Relaxed structures from a DFT study of an adlayer of NH3 on Al-terminated Ni2Al3(10-11)

They can include metastable forms and reference structures, such as a clean host or a free molecule. Learned potentials proposed many of the starting structures, and made any amorphous part.

A slab (Al60H21N7Ni30), relaxed in rev-vdW-DF2 with the first 50 atoms held:
118
Lattice="11.7163 0 0 -5.5533 10.3166 0 0 0 25" pbc="T T F"
Al 5.361 1.13 6
Al 1.908 3.193 6
Al -1.546 5.256 6
Al 6.716 7.32 6
Al 3.262 9.383 6
Al 2.685 0.572 6.107
Al 8.154 1.882 6.054
Al -0.769 2.635 6.107
Al 4.7 3.946 6.054
Al 7.493 4.698 6.107
Al 1.246 6.009 6.054
Al 4.039 6.762 6.107
Al -2.208 8.072 6.054
Al 0.585 8.825 6.107
Al 6.055 10.136 6.054
Ni 9.837 0.777 7.418
Ni 6.383 2.841 7.418
Ni 2.929 4.904 7.418
Ni -0.524 6.967 7.418
Ni -3.978 9.031 7.418
Ni 7.162 0.221 7.528
Ni 3.708 2.284 7.528
Ni 0.254 4.348 7.528
Ni -3.2 6.411 7.528
Ni 5.063 8.474 7.528
Al 2.598 0.427 8.839
Al -0.856 2.49 8.839
Al 7.407 4.553 8.839
Al 3.953 6.617 8.839
Al 0.499 8.68 8.839
Al 5.391 1.179 8.892
Al 8.184 1.932 8.946
Al 1.937 3.243 8.892
Al 4.73 3.995 8.946
Al -1.517 5.306 8.892
Al 1.276 6.059 8.946
Al 6.746 7.369 8.892
Al -2.178 8.122 8.946
Al 3.292 9.433 8.892
Al 6.085 10.185 8.946
Ni 7.074 0.074 10.257
Ni 3.62 2.138 10.257
Ni 0.166 4.201 10.257
Ni -3.287 6.264 10.257
Ni 4.975 8.328 10.257
Ni 0.945 1.582 10.366
Ni 9.207 3.645 10.366
Ni 5.753 5.708 10.366
Ni 2.299 7.771 10.366
Ni -1.155 9.835 10.366
Al 2.601 0.458 11.728
Al 5.439 1.238 11.718
Al 8.113 1.791 11.669
Al -0.83 2.508 11.728
Al 1.973 3.304 11.748
Al 4.647 3.853 11.68
Al 7.436 4.578 11.715
Al -1.488 5.376 11.718
Al 1.19 5.918 11.68
Al 3.958 6.625 11.686
Al 6.769 7.425 11.745
Al -2.268 7.992 11.669
Al 0.506 8.717 11.715
Al 3.33 9.48 11.744
Al 6.005 10.052 11.68
Ni 5.666 5.528 13.135
Ni 2.182 7.609 13.136
Ni 9.13 3.447 13.175
Ni -1.292 9.673 13.175
Ni 9.886 0.863 13.297
Ni 0.833 1.396 13.256
Ni 6.45 2.955 13.265
Ni 3.004 5.029 13.278
Ni -0.455 7.081 13.265
Ni -3.925 9.114 13.298
Al 5.303 1.181 14.351
Al 1.927 3.229 14.414
Al -1.473 5.229 14.351
Al 4.139 6.926 14.39
Al 6.758 7.261 14.41
Al 3.191 9.392 14.408
Al 2.687 0.596 14.543
Al 8.014 1.692 14.526
Al -0.75 2.648 14.543
Al 7.599 4.774 14.477
Al -2.308 7.859 14.526
Al 0.601 8.955 14.477
Al 5.899 9.875 14.525
Al 4.613 3.801 14.577
Al 1.16 5.865 14.579
N 7.864 1.831 16.622
N 4.797 4.267 16.602
N 1.486 6.264 16.601
N -2.117 7.795 16.622
N 2.821 0.598 16.657
N -0.813 2.768 16.657
H 5.059 5.265 16.693
H 2.307 6.889 16.683
N 5.815 9.739 16.66
H 6.903 1.497 16.805
H -1.936 6.794 16.807
H 3.83 0.511 16.873
H 2.543 1.56 16.927
H 0.165 2.984 16.926
H -1.372 3.613 16.872
H 6.215 8.815 16.892
H 4.811 9.667 16.893
H 7.951 2.8 16.969
H -1.319 8.347 16.975
H 5.507 3.713 17.096
H 3.891 4.114 17.072
H 1.682 5.385 17.107
H 0.699 6.734 17.065
H 8.489 1.211 17.156
H -2.969 8.034 17.15
H 0.082 0.129 17.276
H 10.573 1.998 17.26
H -3.251 10.255 17.259

A slab (Al60H21N7Ni30), relaxed in rev-vdW-DF2 with the first 50 atoms held:
118
Lattice="11.7163 0 0 -5.5533 10.3166 0 0 0 25" pbc="T T F"
Al 5.361 1.13 6
Al 1.908 3.193 6
Al -1.546 5.256 6
Al 6.716 7.32 6
Al 3.262 9.383 6
Al 2.685 0.572 6.107
Al 8.154 1.882 6.054
Al -0.769 2.635 6.107
Al 4.7 3.946 6.054
Al 7.493 4.698 6.107
Al 1.246 6.009 6.054
Al 4.039 6.762 6.107
Al -2.208 8.072 6.054
Al 0.585 8.825 6.107
Al 6.055 10.136 6.054
Ni 9.837 0.777 7.418
Ni 6.383 2.841 7.418
Ni 2.929 4.904 7.418
Ni -0.524 6.967 7.418
Ni -3.978 9.031 7.418
Ni 7.162 0.221 7.528
Ni 3.708 2.284 7.528
Ni 0.254 4.348 7.528
Ni -3.2 6.411 7.528
Ni 5.063 8.474 7.528
Al 2.598 0.427 8.839
Al -0.856 2.49 8.839
Al 7.407 4.553 8.839
Al 3.953 6.617 8.839
Al 0.499 8.68 8.839
Al 5.391 1.179 8.892
Al 8.184 1.932 8.946
Al 1.937 3.243 8.892
Al 4.73 3.995 8.946
Al -1.517 5.306 8.892
Al 1.276 6.059 8.946
Al 6.746 7.369 8.892
Al -2.178 8.122 8.946
Al 3.292 9.433 8.892
Al 6.085 10.185 8.946
Ni 7.074 0.074 10.257
Ni 3.62 2.138 10.257
Ni 0.166 4.201 10.257
Ni -3.287 6.264 10.257
Ni 4.975 8.328 10.257
Ni 0.945 1.582 10.366
Ni 9.207 3.645 10.366
Ni 5.753 5.708 10.366
Ni 2.299 7.771 10.366
Ni -1.155 9.835 10.366
Al 2.603 0.458 11.705
Al 5.425 1.236 11.722
Al 8.099 1.803 11.671
Al -0.849 2.512 11.712
Al 1.98 3.296 11.744
Al 4.656 3.859 11.671
Al -1.476 5.369 11.72
Al 1.201 5.919 11.683
Al 3.969 6.633 11.712
Al 6.782 7.435 11.72
Al -2.262 7.981 11.668
Al 0.524 8.699 11.705
Al 3.318 9.496 11.744
Al 5.997 10.053 11.683
Al 7.436 4.602 11.755
Ni -1.257 9.663 13.112
Ni 0.816 1.42 13.194
Ni 9.098 3.462 13.195
Ni 5.644 5.526 13.195
Ni 2.219 7.581 13.194
Ni 9.901 0.884 13.293
Ni 6.434 2.925 13.273
Ni 2.994 5.01 13.293
Ni -0.461 7.088 13.264
Ni -3.902 9.143 13.264
Al 2.75 0.703 14.446
Al 5.343 1.1 14.361
Al 1.885 3.219 14.41
Al -1.62 5.32 14.357
Al 6.807 7.285 14.357
Al 0.67 8.944 14.446
Al 3.295 9.376 14.41
Al 8.018 1.669 14.53
Al -0.753 2.725 14.509
Al 4.577 3.725 14.53
Al 1.09 5.802 14.545
Al 4.11 6.819 14.509
Al 5.946 9.9 14.545
Al 7.504 4.716 14.572
Al -2.27 7.968 14.565
N 7.9 1.711 16.631
N -0.833 2.799 16.635
N 4.67 3.64 16.631
N 1.054 6.2 16.617
N 4.214 6.783 16.635
N -2.062 8.316 16.609
N -5.402 10.057 16.617
H 0.863 0.463 16.828
H 6.977 1.289 16.823
H 4.736 2.628 16.823
H -1.402 3.638 16.846
H 5.223 6.679 16.846
H 1.353 7.17 16.828
H 0.134 3.004 16.934
H 0.063 6.114 16.885
H 3.936 7.732 16.935
H -1.062 8.386 16.856
H 6.708 9.143 16.885
H -2.476 9.228 16.857
H 7.924 2.66 17.039
H 5.494 4.111 17.04
H 8.586 1.101 17.099
H 3.807 3.955 17.1
H 10.531 2.021 17.214
H 1.58 5.531 17.202
H 3.696 6.104 17.214
H -2.505 7.572 17.168
H 5.476 10.203 17.202

A slab (Al60H21N7Ni30), relaxed in rev-vdW-DF2 with the first 50 atoms held:
118
Lattice="11.7163 0 0 -5.5533 10.3166 0 0 0 25" pbc="T T F"
Al 5.361 1.13 6
Al 1.908 3.193 6
Al -1.546 5.256 6
Al 6.716 7.32 6
Al 3.262 9.383 6
Al 2.685 0.572 6.107
Al 8.154 1.882 6.054
Al -0.769 2.635 6.107
Al 4.7 3.946 6.054
Al 7.493 4.698 6.107
Al 1.246 6.009 6.054
Al 4.039 6.762 6.107
Al -2.208 8.072 6.054
Al 0.585 8.825 6.107
Al 6.055 10.136 6.054
Ni 9.837 0.777 7.418
Ni 6.383 2.841 7.418
Ni 2.929 4.904 7.418
Ni -0.524 6.967 7.418
Ni -3.978 9.031 7.418
Ni 7.162 0.221 7.528
Ni 3.708 2.284 7.528
Ni 0.254 4.348 7.528
Ni -3.2 6.411 7.528
Ni 5.063 8.474 7.528
Al 2.598 0.427 8.839
Al -0.856 2.49 8.839
Al 7.407 4.553 8.839
Al 3.953 6.617 8.839
Al 0.499 8.68 8.839
Al 5.391 1.179 8.892
Al 8.184 1.932 8.946
Al 1.937 3.243 8.892
Al 4.73 3.995 8.946
Al -1.517 5.306 8.892
Al 1.276 6.059 8.946
Al 6.746 7.369 8.892
Al -2.178 8.122 8.946
Al 3.292 9.433 8.892
Al 6.085 10.185 8.946
Ni 7.074 0.074 10.257
Ni 3.62 2.138 10.257
Ni 0.166 4.201 10.257
Ni -3.287 6.264 10.257
Ni 4.975 8.328 10.257
Ni 0.945 1.582 10.366
Ni 9.207 3.645 10.366
Ni 5.753 5.708 10.366
Ni 2.299 7.771 10.366
Ni -1.155 9.835 10.366
Al 2.606 0.464 11.715
Al 5.429 1.227 11.745
Al 8.104 1.799 11.68
Al -0.853 2.521 11.728
Al 1.986 3.301 11.718
Al 4.659 3.854 11.669
Al 7.433 4.571 11.728
Al -1.481 5.367 11.748
Al 1.193 5.917 11.68
Al 3.982 6.641 11.715
Al 6.774 7.439 11.718
Al -2.264 7.981 11.68
Al 0.504 8.688 11.685
Al 3.315 9.489 11.745
Al 5.994 10.056 11.669
Ni 2.212 7.591 13.136
Ni -1.272 9.673 13.135
Ni 0.807 1.42 13.175
Ni 5.676 5.51 13.175
Ni 9.89 0.861 13.297
Ni 6.432 2.927 13.297
Ni 9.096 3.459 13.256
Ni 2.996 5.019 13.265
Ni -0.45 7.092 13.278
Ni -3.909 9.144 13.265
Al 5.29 1.139 14.409
Al 1.849 3.245 14.351
Al -1.525 5.291 14.414
Al 6.789 7.293 14.351
Al 0.684 8.99 14.39
Al 3.303 9.325 14.409
Al 2.701 0.701 14.477
Al 7.998 1.622 14.525
Al -0.767 2.659 14.543
Al 4.56 3.756 14.526
Al 7.514 4.712 14.543
Al 4.146 6.837 14.477
Al 5.954 9.922 14.526
Al 1.16 5.864 14.579
Al -2.294 7.928 14.578
N 4.412 3.892 16.622
N 1.354 6.338 16.602
N -1.97 8.315 16.602
N 6.146 9.857 16.622
N 7.917 1.485 16.66
N -0.632 2.661 16.657
N 7.452 4.831 16.657
H 1.544 7.352 16.686
H -1.204 9.005 16.691
H 3.447 3.573 16.806
H 6.312 8.853 16.806
H 8.322 0.563 16.892
H 6.913 1.405 16.892
H 0.378 2.57 16.872
H -0.905 3.624 16.926
H 8.429 5.044 16.927
H 6.894 5.678 16.872
H 0.793 0.08 16.97
H 4.515 4.858 16.974
H 2.12 5.843 17.074
H 0.475 6.12 17.097
H -1.692 7.442 17.078
H -2.789 8.696 17.091
H 5.029 3.26 17.151
H 5.303 10.111 17.154
H 10.564 2.004 17.26
H 8.341 2.195 17.276
H 7.117 4.061 17.259

A slab (Al60H30N10Ni30), relaxed in rev-vdW-DF2 with the first 50 atoms held:
130
Lattice="11.7163 0 0 -5.5533 10.3166 0 0 0 25" pbc="T T F"
Al 5.361 1.13 6
Al 1.908 3.193 6
Al -1.546 5.256 6
Al 6.716 7.32 6
Al 3.262 9.383 6
Al 2.685 0.572 6.107
Al 8.154 1.882 6.054
Al -0.769 2.635 6.107
Al 4.7 3.946 6.054
Al 7.493 4.698 6.107
Al 1.246 6.009 6.054
Al 4.039 6.762 6.107
Al -2.208 8.072 6.054
Al 0.585 8.825 6.107
Al 6.055 10.136 6.054
Ni 9.837 0.777 7.418
Ni 6.383 2.841 7.418
Ni 2.929 4.904 7.418
Ni -0.524 6.967 7.418
Ni -3.978 9.031 7.418
Ni 7.162 0.221 7.528
Ni 3.708 2.284 7.528
Ni 0.254 4.348 7.528
Ni -3.2 6.411 7.528
Ni 5.063 8.474 7.528
Al 2.598 0.427 8.839
Al -0.856 2.49 8.839
Al 7.407 4.553 8.839
Al 3.953 6.617 8.839
Al 0.499 8.68 8.839
Al 5.391 1.179 8.892
Al 8.184 1.932 8.946
Al 1.937 3.243 8.892
Al 4.73 3.995 8.946
Al -1.517 5.306 8.892
Al 1.276 6.059 8.946
Al 6.746 7.369 8.892
Al -2.178 8.122 8.946
Al 3.292 9.433 8.892
Al 6.085 10.185 8.946
Ni 7.074 0.074 10.257
Ni 3.62 2.138 10.257
Ni 0.166 4.201 10.257
Ni -3.287 6.264 10.257
Ni 4.975 8.328 10.257
Ni 0.945 1.582 10.366
Ni 9.207 3.645 10.366
Ni 5.753 5.708 10.366
Ni 2.299 7.771 10.366
Ni -1.155 9.835 10.366
Al 2.615 0.454 11.719
Al 5.431 1.246 11.714
Al 8.106 1.801 11.666
Al -0.839 2.517 11.719
Al 1.977 3.31 11.714
Al 4.652 3.864 11.666
Al 7.423 4.58 11.719
Al -1.477 5.373 11.714
Al 1.198 5.928 11.666
Al 3.969 6.644 11.719
Al 6.786 7.436 11.714
Al -2.257 7.992 11.666
Al 0.515 8.707 11.719
Al 3.332 9.5 11.714
Al 6.006 10.054 11.665
Ni 0.828 1.386 13.215
Ni 9.09 3.449 13.215
Ni 5.636 5.512 13.215
Ni 2.182 7.575 13.215
Ni -1.271 9.639 13.215
Ni 9.9 0.882 13.251
Ni 6.446 2.945 13.251
Ni 2.993 5.009 13.251
Ni -0.462 7.071 13.251
Ni -3.915 9.136 13.251
Al 5.364 1.133 14.35
Al 1.91 3.197 14.348
Al -1.544 5.259 14.349
Al 6.718 7.323 14.349
Al 3.263 9.387 14.349
Al 2.713 0.619 14.511
Al 8.014 1.647 14.517
Al -0.741 2.681 14.511
Al 4.56 3.711 14.516
Al 7.521 4.745 14.511
Al 1.107 5.774 14.516
Al 4.068 6.809 14.511
Al -2.348 7.837 14.516
Al 0.613 8.871 14.511
Al 5.914 9.899 14.516
N 2.722 0.637 16.636
N -0.73 2.698 16.636
N 7.532 4.762 16.635
N 4.077 6.826 16.635
N 0.624 8.888 16.635
N 8.011 1.641 16.657
N 4.556 3.706 16.656
N 1.103 5.767 16.657
N -2.352 7.832 16.656
N 5.909 9.894 16.656
H 3.726 0.696 16.902
H 8.431 0.729 16.922
H 2.302 1.55 16.901
H 7.011 1.577 16.924
H 0.274 2.76 16.901
H 4.976 2.795 16.922
H -1.151 3.611 16.902
H 3.556 3.642 16.924
H 8.536 4.823 16.899
H 1.523 4.856 16.923
H 0.102 5.703 16.922
H 7.111 5.674 16.902
H -1.933 6.92 16.923
H 5.08 6.887 16.902
H 3.655 7.739 16.901
H -3.353 7.769 16.923
H 1.627 8.948 16.9
H 6.327 8.982 16.923
H 0.203 9.8 16.901
H 4.908 9.831 16.922
H 0.182 0.306 17.238
H 10.55 1.968 17.22
H 8.448 2.369 17.239
H 7.097 4.031 17.217
H 4.993 4.436 17.236
H 3.64 6.096 17.218
H 1.538 6.497 17.238
H 0.187 8.158 17.218
H -1.915 8.562 17.237
H -3.269 10.223 17.218

A slab (Al60H30N10Ni30), relaxed in rev-vdW-DF2 with the first 50 atoms held:
130
Lattice="11.7163 0 0 -5.5533 10.3166 0 0 0 25" pbc="T T F"
Al 5.361 1.13 6
Al 1.908 3.193 6
Al -1.546 5.256 6
Al 6.716 7.32 6
Al 3.262 9.383 6
Al 2.685 0.572 6.107
Al 8.154 1.882 6.054
Al -0.769 2.635 6.107
Al 4.7 3.946 6.054
Al 7.493 4.698 6.107
Al 1.246 6.009 6.054
Al 4.039 6.762 6.107
Al -2.208 8.072 6.054
Al 0.585 8.825 6.107
Al 6.055 10.136 6.054
Ni 9.837 0.777 7.418
Ni 6.383 2.841 7.418
Ni 2.929 4.904 7.418
Ni -0.524 6.967 7.418
Ni -3.978 9.031 7.418
Ni 7.162 0.221 7.528
Ni 3.708 2.284 7.528
Ni 0.254 4.348 7.528
Ni -3.2 6.411 7.528
Ni 5.063 8.474 7.528
Al 2.598 0.427 8.839
Al -0.856 2.49 8.839
Al 7.407 4.553 8.839
Al 3.953 6.617 8.839
Al 0.499 8.68 8.839
Al 5.391 1.179 8.892
Al 8.184 1.932 8.946
Al 1.937 3.243 8.892
Al 4.73 3.995 8.946
Al -1.517 5.306 8.892
Al 1.276 6.059 8.946
Al 6.746 7.369 8.892
Al -2.178 8.122 8.946
Al 3.292 9.433 8.892
Al 6.085 10.185 8.946
Ni 7.074 0.074 10.257
Ni 3.62 2.138 10.257
Ni 0.166 4.201 10.257
Ni -3.287 6.264 10.257
Ni 4.975 8.328 10.257
Ni 0.945 1.582 10.366
Ni 9.207 3.645 10.366
Ni 5.753 5.708 10.366
Ni 2.299 7.771 10.366
Ni -1.155 9.835 10.366
Al 2.604 0.436 11.703
Al 8.101 1.794 11.667
Al -0.85 2.499 11.702
Al 4.647 3.857 11.667
Al 7.412 4.562 11.702
Al 1.193 5.92 11.667
Al 3.958 6.626 11.702
Al -2.261 7.983 11.667
Al 0.504 8.689 11.703
Al 6.002 10.047 11.667
Al 5.421 1.23 11.76
Al 1.968 3.293 11.76
Al -1.486 5.357 11.76
Al 6.776 7.42 11.76
Al 3.322 9.483 11.76
Ni 0.859 1.438 13.137
Ni 9.122 3.502 13.137
Ni 5.667 5.565 13.137
Ni 2.214 7.628 13.137
Ni -1.24 9.691 13.137
Ni 9.882 0.853 13.262
Ni 6.429 2.916 13.262
Ni 2.974 4.979 13.262
Ni -0.48 7.042 13.262
Ni -3.934 9.106 13.262
Al 2.713 0.619 14.442
Al -0.74 2.683 14.442
Al 7.522 4.747 14.441
Al 4.067 6.809 14.442
Al 0.613 8.871 14.442
Al 5.371 1.145 14.509
Al 8.072 1.745 14.513
Al 1.918 3.209 14.509
Al 4.618 3.808 14.513
Al -1.536 5.272 14.51
Al 1.164 5.871 14.512
Al 6.724 7.337 14.51
Al -2.291 7.933 14.512
Al 3.271 9.399 14.509
Al 5.972 9.998 14.513
N 0.051 0.091 16.567
N 8.314 2.153 16.567
N 4.864 4.213 16.567
N 1.409 6.277 16.567
N -2.05 8.338 16.568
H 1.078 0.18 16.725
H -0.353 1.039 16.721
N 5.295 1.017 16.672
H 9.341 2.244 16.725
N 1.845 3.084 16.672
H 7.909 3.102 16.722
H 5.891 4.308 16.721
N -1.609 5.146 16.672
H 4.457 5.16 16.726
H 2.436 6.371 16.721
H 1.002 7.224 16.724
N 6.647 7.212 16.672
H -1.024 8.429 16.727
H -2.455 9.286 16.725
N 3.196 9.275 16.672
H 5.725 0.099 16.902
H 4.283 0.961 16.904
H 2.274 2.166 16.904
H 0.834 3.03 16.907
H -1.179 4.229 16.904
H -2.621 5.091 16.905
H 7.078 6.296 16.906
H 5.635 7.155 16.903
H 3.627 8.36 16.906
H 2.184 9.219 16.903
H 7.931 1.517 17.279
H 5.726 1.737 17.269
H 4.486 3.574 17.279
H 2.279 3.805 17.265
H 1.031 5.638 17.278
H -1.177 5.868 17.267
H -2.433 7.699 17.277
H 7.075 7.935 17.267
H 5.83 9.772 17.279
H 3.625 9.999 17.265
